formula, space group, method, result
Ca2Ir4ZnP3, P-4m2, r2SCAN meta-GGA, product of resistivity and electron mean free path along the least favourable axis 35.0 ×10⁻¹⁶ Ω m²
Ni4Rh, I4/mmm, r2SCAN meta-GGA, product of resistivity and electron mean free path along the least favourable axis 7.39 ×10⁻¹⁶ Ω m²; current spin polarisation P 21 %
LiCeCd6, P4/mmm, r2SCAN meta-GGA, product of resistivity and electron mean free path along the least favourable axis 23.5 ×10⁻¹⁶ Ω m²
LaRhIrGe2, I-4m2, r2SCAN meta-GGA, product of resistivity and electron mean free path along the least favourable axis 29.9 ×10⁻¹⁶ Ω m²
Ta5Nb6W, Immm, r2SCAN meta-GGA, product of resistivity and electron mean free path along the least favourable axis 6.63 ×10⁻¹⁶ Ω m²
ScCo3Zn9, C2/m, r2SCAN meta-GGA, product of resistivity and electron mean free path along the least favourable axis 25.0 ×10⁻¹⁶ Ω m²; current spin polarisation P 42 %
BaRh2Ge2, I4/mmm, r2SCAN meta-GGA, product of resistivity and electron mean free path along the least favourable axis 36.4 ×10⁻¹⁶ Ω m²
Y6Mg5Au, Cmmm, r2SCAN meta-GGA, product of resistivity and electron mean free path along the least favourable axis 30.1 ×10⁻¹⁶ Ω m²
ScMgRh4Al2, P4/mmm, r2SCAN meta-GGA, product of resistivity and electron mean free path along the least favourable axis 20.7 ×10⁻¹⁶ Ω m²
ordered Rb0.5Na0.5Tl2, P6/mmm, r2SCAN meta-GGA, product of resistivity and electron mean free path along the least favourable axis 68.9 ×10⁻¹⁶ Ω m²
Ti6NbIr5, Immm, r2SCAN meta-GGA, product of resistivity and electron mean free path along the least favourable axis 23.2 ×10⁻¹⁶ Ω m²
MgPtAuIn, P4mm, r2SCAN meta-GGA, product of resistivity and electron mean free path along the least favourable axis 10.4 ×10⁻¹⁶ Ω m²
TiV2PdN, P4/mmm, r2SCAN meta-GGA, product of resistivity and electron mean free path along the least favourable axis 35.4 ×10⁻¹⁶ Ω m²
Ta2Ru5Ge, Pbam, r2SCAN meta-GGA, product of resistivity and electron mean free path along the least favourable axis 30.8 ×10⁻¹⁶ Ω m²
Hg2GaCl, P21/m, r2SCAN+rVV10, product of resistivity and electron mean free path along the least favourable axis 483 ×10⁻¹⁶ Ω m²
Y5In, Cm, r2SCAN meta-GGA, product of resistivity and electron mean free path along the least favourable axis 137 ×10⁻¹⁶ Ω m²